First-principles data

According to DFT (r2SCAN), Cr3Mn2Ta in Amm2 has a computed VBM–CBM gap of 0.00 eV.
According to DFT (r2SCAN), a neutral Bi-on-Yb antisite in YbBi2O4Br in P4/mmm (32-atom cell) has a mean outward displacement of first-shell atoms from the defect site of -0.109 angstrom and a maximum displacement of a host atom from its unrelaxed position of 0.109 angstrom.
At the WC level, the neutral Au vacancy in AuRu2La5 in Fmmm (relative to the pure elements, supercell of 32 atoms) (remark: doubtful: it includes the strain energy of another functional's geometry) shows a defect formation enthalpy ΔHf of 2.26 eV.
According to hybrid DFT (HSE06), a sheet of MnSbTe in P3m1 (1 layer) (remark: doubtful: it includes the strain energy of another functional's geometry) has a formation energy from the elements of -0.01 eV/atom.
According to DFT (r2SCAN), the neutral Mo vacancy in Al2CuMo in Cmmm (32-atom simulation cell) has a mean outward displacement of first-shell atoms from the defect site of -0.026 angstrom and a maximum displacement of a host atom from its unrelaxed position of 0.057 angstrom.
According to MACE-MPA-0 (machine-learned potential), Cr substituting for Pt in PtSnNbS6 in P3m1 (sublattice concentration 1/4) (remark: doubtful: it includes the strain energy of another functional's geometry) has an energy of substitution of -0.02 eV.
At the DD-RSH-CAM level, Si substituting for As in NaH4AsO5 in P2_1/m (sublattice concentration 1/4) shows a computed occupied-unoccupied gap of 7.336 eV, a net spin magnetisation per cell of 1 μ_B and a largest on-site spin moment of 0.770 μ_B.
According to DFT (r2SCAN), Sn4P7N in R3 has a mean atomic volume of 19.8 Å³ per atom.
At the DFT (r2SCAN) level, the neutral In vacancy (next to 3 Ag, 3 Au, 3 In and 2 Ni) in In2AgAuNi in P3m1 (30-atom simulation cell) shows an electronic density of states near the Fermi level (within about 0.4 eV) of 0.483 states/eV per atom.
According to DFT (r2SCAN), a neutral As-on-Al antisite (site 7 of 7) in InAl7P4As4 in Pm (32-atom cell, from the pure elements) has a defect formation enthalpy ΔHf of 2.74 eV.
At the DFT (PBEsol) level, InCuSrSe3 (010) in P2_1/m (film thickness 10.1 Å) shows an E_vac − E_VBM of 5.01 eV.
At the hybrid DFT (HSE06) level, Sc8AsP3Sb4 in I4/mmm shows a mean atomic volume of 22.3 Å³ per atom.
At the DFT (PBEsol) level, Ge substituting for Cu in Cu2ZnSiSe4 in Pmn21 (1 in 8) shows an energy of substitution of 1.94 eV.
At the DFT (r2SCAN) level, Zn4SiGe3O12 in Cm shows an average distance d_avg from Si to the 4 nearest atoms of 1.632 angstrom and an average distance d_avg from Ge to the 4 nearest atoms of 1.747 angstrom.
According to r2SCAN+rVV10, Mn substituting for Fe in Al3FeBa in Pm-3m (sublattice concentration 1/7) (remark: doubtful: it includes the strain energy of another functional's geometry) has an energy of substitution of 0.07 eV.
According to DFT (r2SCAN), Ga2MgSe4 in P-42m has a GH of 22.58 GPa, a Young's modulus (Voigt–Reuss–Hill average) of 57.84 GPa, an elastic tensor component C11 of 67.08 GPa, an elastic tensor component C12 of 46.56 GPa, an elastic tensor component C13 of 28.59 GPa and an elastic tensor component C33 of 59.57 GPa.
According to r2SCAN+D3(BJ), a sheet of V2O5 in P21/c (2 layers) has an electron band mass of 1.02 m₀.
According to BLYP, the (110) surface of ScPt2In in Fm-3m (9.2 Å film) (remark: doubtful: it includes the strain energy of another functional's geometry) has a surface formation energy of 0.70 J/m².
At the DD-r2SCANH level, a neutral native N interstitial in ordered Sc0.5In0.5N in C2/c (32-atom simulation cell) (remark: doubtful) shows a computed largest energy gap near the Fermi level of 1.042 eV.
At the DFT (r2SCAN) level, Sr substituting for Rb (site 1 of 2) in RbCl in R3m (sublattice concentration 1/14) shows a computed largest energy gap near the Fermi level of 5.205 eV and a computed occupied-unoccupied gap of 0.000 eV. Experimentally, undoped RbCl (rocksalt, Fm-3m) has a band gap of 8.2 eV (80 K, direct, Γ15(3/2)-Γ1 interband threshold, optical absorption).
At the DFT (r2SCAN) level, a neutral interstitial C atom in W2Si in I4/mcm (silicon-rich, 24 atoms/cell) shows a defect formation enthalpy ΔHf of 2.88 eV.
According to DFT (PBEsol), Al2Au2Y (100) in I4/mmm (film thickness 8.2 Å) has a WF of 4.24 eV.
According to hybrid DFT (HSE06), Sb substituting for Bi in Bi2O2Te in I4/mmm (10% Sb doping) has a lattice constant a of 3.957 angstrom, a c-axis lattice parameter of 12.82 angstrom, a ⟨d⟩ from the doped site to its 4 NNs of 2.128 angstrom and a per-atom volume change ΔV/V0 of -0.067 %.
According to hybrid DFT (HSE06), GaPt6Ta in P4/mmm has an electronic density of states near the Fermi level (within about 0.4 eV) of 0.178 states/eV per atom.